crystal, space group, case, method, result
Ru2Rh3, R-3m, -, r²SCAN, bulk modulus B0 302 GPa
Sc10Zr2Co4N, P-1, no spin, r²SCAN, D_calc 4.56 g/cm^3; Fermi-level density of states 0.836 per eV per atom